Computed values

| Crystal | System | Method | Remark | Shortest O-W distance [Å] | Bader charge of the O solute [e] | Voronoi volume of the O solute [Å³] |
|---|---|---|---|---|---|---|
| O interstitial at the asymmetric Σ27 (1 -4 1)/(-11 -4 5) grain boundary in bcc W (θ = 35.4°) | number 2 of 88 candidate sites, most stable first, ranked by a machine-learned force field, solute areal density 0.78 nm⁻² | r2SCAN meta-GGA | the solute changed the boundary's structure | 2.02 | -1.30 | 12.6 |